Within DFT-r2SCAN, the N2 interstitial in amorphous InGaZnO4 with a low mass density of 5.53 g cm⁻³ (mean over sites beside voids) (remark: a learned potential made the glass; not checked against measurements; a lower hop is often missed; one hop doesn't show how mobile it is) is found to have a lowest single-hop barrier (charge 0, N2 moves to another place) of 1.70 eV.